First-principles data

We ran HSE06+BSE on LaTaO4 (Cmc21) (+3% uniaxial strain along [100]) (remark: doubtful) and found that its ground-state direct-exciton binding energy is 0.383 eV and its RI at 589 nm (incl. excitons) is 2.269.

We ran HSE06+BSE on triclinic CdO<sub>7</sub>S<sub>2</sub> (P-1) and found that its ground-state direct-exciton binding energy is 1.526 eV and its RI at 589 nm (incl. excitons) is 1.615.